Simulation summary

Within LDA, Al<sub>8</sub>Ta<sub>3</sub>Y in #160 (with the lattice vectors of YZr<sub>3</sub>Al<sub>8</sub>) is found to have a DOS near E<sub>F</sub> (about ±0.4 eV) of 0.500 states/eV per atom.